Calculated properties

[ωB97M-V/SMD//B3LYP-D4] cleavage of the Al-O bond in Al(OH)2(H2O)-OSi(OH)3 (a model cluster for Al silicate) by aqueous HF, 3 further explicit waters, etchant at 1 mol/L, a path on which the metal first binds the new group (remark: this method missed its lab check; the metal has fewer neighbors than in many solids, so may react far more easily than its film; the metal may hold too few waters; ωB97M-V's barriers on metals are below measured ones; forms with a further bridge, which can be much lower, were left out): continuum solvation part of the Gibbs energy barrier at 25 °C = -10.7 kJ/mol, zero-point part of the Gibbs energy barrier at 25 °C = -6.4 kJ/mol, thermal enthalpy part of the Gibbs energy barrier at 25 °C = -1.2 kJ/mol, entropic (-TΔS) part of the Gibbs energy barrier at 25 °C = 1.1 kJ/mol
[ωB97M-V/SMD//B3LYP-D4] water-induced Y–O bond scission in aqueous Y(OH)F(H2O)-OY(OH)2(H2O) (a molecular model of Y2O3), 3 further explicit waters, in pure water, hydrolysis (remark: this method missed its lab check; the metal has fewer neighbors than in many solids, so may react far more easily than its film; the metal may hold too few waters; ωB97M-V's barriers on metals are below measured ones; forms with a further bridge, which can be much lower, were left out): continuum solvation part of the Gibbs energy barrier at 25 °C = -22.6 kJ/mol, zero-point part of the Gibbs energy barrier at 25 °C = 0.1 kJ/mol